Calculated properties

* silicon oxycarbide (amorphous, 9 at% C, 0 at% H, model formula Si42C10O64), reaction Si-O + H2O → Si-OH + H-O of one molecule with one Si-O bond, at one 1.63 Å bond picked as typical, with the attacked Si bonded to 3 O and 1 C, and the leaving O to 2 Si at an angle of 139° to the bond, in the product: r2SCAN+rVV10 (remark: the glass is a bond-switching model; other bonds change too) Si–O distance for the scissile bond (attacked to departing atom) 3.21 Å, Si(attacked)–O(molecule) distance 1.72 Å, r(O_mol···H_transferred) 3.10 Å, leaving O–transferred H separation 0.97 Å
* amorphous SiOCN containing 11 atomic percent hydrogen (modeled as Si40O40N18C10H14), reaction Si-O + NH3 → Si-NH2 + H-O of one molecule with one Si-O bond, at one 1.64 Å bond picked as typical, with the attacked Si bonded to 4 O, and the leaving O to 2 Si at an angle of 114° to the bond, with the molecule beside it, before it reacts: r2SCAN+rVV10 (remark: the glass is a bond-switching model) Si–O distance for the scissile bond (attacked to departing atom) 1.67 Å, Si(attacked)–N(molecule) distance 1.97 Å, r(N_mol···H_transferred) 1.02 Å, leaving O–transferred H separation 2.56 Å